HSE predicts that KMoO₂(AsO₄) (Fddd) has a calculated Eg^dir of 4.18 eV. HSE gives Ba₂TiSnO₆ (P4mm) a calculated Eg^dir of 4.68 eV.